At the transition-state theory on rev-vdW-DF2//r2SCAN+rVV10 level, the reaction O-H* + Ru(acac)3 → O-Ru(acac)2* + Hacac (Ru(acac)3 = tris(acetylacetonato)ruthenium) at a full inhibitor layer of (dimethylamino)trimethylsilane (bound by SiMe3(NMe2) + H* → SiC3H9* + C2H7N; 2.8 per nm²), less one molecule per cell, on amorphous SiO$_2$ film surface with an areal OH density of 4.1/nm² (A = 1.45 nm², P = 10 Pa) (remark: not checked against measurements; crowded by its periodic images; from a constrained structure, not a true saddle; one patch of a glass that a learned potential made; the slab has a lower form; the top may be a constrained point on the way into the layer; with estimated vibrations) shows a log k (base 10, k in s⁻¹) for the surface reaction from the adsorbed state at 250 °C of -7.7.
At the transition-state theory on optB88-vdW//r2SCAN+rVV10 level, the reaction SiMe2(C2H4CF3)(NMe2) → C7H15F3NSi* + H* (by C-H scission, with the H going to the surface's N; SiMe2(C2H4CF3)(NMe2) = (dimethylamino)dimethyl(3,3,3-trifluoropropyl)silane) on pristine (100) surface of TiN (A = 1.16 nm², P = 10 Pa) (remark: r2SCAN+rVV10 missed its lab check on sticking probabilities; crowded by its periodic images; with estimated vibrations) shows a log k (base 10, k in s⁻¹) for the surface reaction from the adsorbed state at 250 °C of 2.6.
According to transition-state theory on optB88-vdW//r2SCAN+rVV10, the reaction Ru(tmm)(CO)3 → Ru(CO)3* + tmm* (Ru(tmm)(CO)3 = tricarbonyl(trimethylenemethane)ruthenium) at a full inhibitor layer of p-toluidine (bound by toluidine → C7H8N* + ½ H2; 4.0 per nm²) on clean Cu(111) (A = 1.48 nm², P = 10 Pa) (remark: not checked against measurements; a surface atom is drawn up, over an unknown barrier; from a constrained structure, not a true saddle; its electronic state is in doubt; with estimated vibrations) has a log k (base 10, k in s⁻¹) for the surface reaction from the adsorbed state at 250 °C of -21.3.
According to transition-state theory on ωB97M-V//r2SCAN+rVV10, the reaction Mo(cht)(CO)2* + H2 → Mo(cht)(CO)(H2)* + CO (with further changes of bonds) on amorphous HfO$_2$ at an OH density of 6.7 per nm² with adsorbed Mo(cht)(CO)$_2$*, formed by loss of CO from Mo(cht)(CO)$_3$ (A = 1.19 nm², P = 10 Pa) (remark: not checked against measurements; a higher saddle may lie on the way; a lower path may exist; one patch of a glass that a learned potential made; the precursor's own reaction is doubtful; the reference surface relaxed to a lower form; the surface rearranged as it relaxed; with estimated vibrations) has a log k (base 10, k in s⁻¹) for the surface reaction from the adsorbed state at 250 °C of -10.9.
According to transition-state theory on optB88-vdW//r2SCAN+rVV10, the reaction Ru(tmm)(CO)3 → C7H5O3Ru* + H* (by C-H scission; Ru(tmm)(CO)3 = tricarbonyl(trimethylenemethane)ruthenium) at a full inhibitor layer of 1-octanethiol (bound by OctSH → C8H17S* + ½ H2; 5.7 per nm²) on clean Ru(0001) (A = 1.57 nm², P = 10 Pa) (remark: not checked against measurements; from a constrained structure, not a true saddle; the inhibitors move aside, over an unknown barrier; with estimated vibrations) has a log k (base 10, k in s⁻¹) for the surface reaction from the adsorbed state at 250 °C of -41.2.
At the transition-state theory on rev-vdW-DF2//r2SCAN+rVV10 level, the reaction HfCl4 → HfCl3* + Cl* at a full inhibitor layer of butanethiol (bound by BuSH + OH* → C4H9S* + H2O; 5.8 per nm²) on hydroxylated hexagonal La2O3(0001), with 10.0 OH per nm² (1.20 nm² cell, gas at 10 Pa) (remark: not checked against measurements; an unconfirmed saddle; the inhibitors move aside, over an unknown barrier; the slab has a lower form; the surface has many forms, and lower ones may exist; with estimated vibrations) shows a log k (base 10, k in s⁻¹) for the surface reaction from the adsorbed state at 250 °C of -13.1.
According to transition-state theory on ωB97M-V//r2SCAN+rVV10, the reaction Si3H8 → SiH(SiH3)2* + H* (opening one of the surface's Si-Si bonds) on Si(110), with one H on each top Si atom (1.25 nm² cell, gas at 10 Pa) (remark: r2SCAN+rVV10 missed its lab check on sticking probabilities; with estimated vibrations) has a log k (base 10, k in s⁻¹) for the surface reaction from the adsorbed state at 250 °C of -15.1.
According to transition-state theory on HSE06-D3(BJ)//r2SCAN+rVV10, the reaction [C6H5O]* + MoCl5 → Cl* + [C6H5O]MoCl4 at a full inhibitor layer of phenol (bound by phenol → C6H5O* + H*; 1.7 per nm²), less one molecule per cell, on amorphous Si3N4 with 4.3 NH2 and 4.3 NH per nm² (1.16 nm² cell, gas at 10 Pa) (remark: not checked against measurements; from a constrained structure, not a true saddle; its edge-sharing tetrahedra may be unusually reactive; its electronic state is in doubt; one patch of a glass that a learned potential made; the slab has a lower form; with estimated vibrations) has a log k (base 10, k in s⁻¹) for the surface reaction from the adsorbed state at 400 °C of -6.7.
At the transition-state theory on rev-vdW-DF2//r2SCAN+rVV10 level, the reaction MoOF3* + H2 → MoHF3(OH)* on amorphous Al2O3 with 7.2 OH per nm², carrying the product of O-H* + MoOF4 → O-MoOF3* + HF (1.11 nm² cell, gas at 10 Pa) (remark: not checked against measurements; a lower path may exist; one patch of a glass that a learned potential made; the slab has a lower form; with estimated vibrations) shows a log k (base 10, k in s⁻¹) for the surface reaction from the adsorbed state at 250 °C of -9.5.
According to transition-state theory on rev-vdW-DF2//r2SCAN+rVV10, the reaction [C4H9S]* + Hf(NMe2)4 → NMe2* + [C4H9S]Hf(NMe2)3 (Hf(NMe2)4 = tetrakis(dimethylamido)hafnium) at a full inhibitor layer of butanethiol (bound by BuSH → C4H9S* + ½ H2; 5.0 per nm²), less one molecule per cell, on O-precovered Mo(110) (θ = 0.5 ML, threefold hollows, 2×1 structure) (A = 1.82 nm², P = 10 Pa) (remark: not checked against measurements; a higher saddle may lie on the way; an inhibitor lifts off the surface, over an unknown barrier; from a constrained structure, not a true saddle; the reference layer relaxed to a lower form; with estimated vibrations) has a log k (base 10, k in s⁻¹) for the surface reaction from the adsorbed state at 250 °C of -24.3.
At the transition-state theory on rev-vdW-DF2//r2SCAN+rVV10 level, the reaction Hf(NMe2)4 → Hf(NMe2)3* + NMe2* (Hf(NMe2)4 = tetrakis(dimethylamido)hafnium) at a full inhibitor layer of 1-hexene (bound by BuCHCH2 → C6H11* + ½ H2; 3.4 per nm²) on clean W(110) (A = 1.48 nm², P = 10 Pa) (remark: not checked against measurements; from a constrained structure, not a true saddle; with estimated vibrations) shows a log k (base 10, k in s⁻¹) for the surface reaction from the adsorbed state at 250 °C of -28.7.
According to transition-state theory on HSE06-D3(BJ)//r2SCAN+rVV10, the reaction Mo(cht)(CO)2* + H2 → MoH(cht)(CO)2* + H* (with that H on an atom that held the fragment) on amorphous MoO3 with 4.1 OH per nm² (a model of molybdenum's native oxide), carrying the product of Mo(cht)(CO)3 → Mo(cht)(CO)2* + CO (A = 1.46 nm², P = 10 Pa) (remark: not checked against measurements; a higher saddle may lie on the way; a lower path may exist; a spin crossing wasn't calculated; one patch of a glass that a learned potential made; the adsorbed and transition states count from slightly different forms of the surface; the precursor's own reaction is doubtful; the reference surface relaxed to a lower form; the surface rearranged as it relaxed; with estimated vibrations) has a log k (base 10, k in s⁻¹) for the surface reaction from the adsorbed state at 250 °C of -5.4.